{"compound": "rhombohedral Np2Ru3Si", "space_group": "R-3m", "method": "r²SCAN", "elastic shear modulus [GPa]": 54, "Young's modulus [GPa]": 147}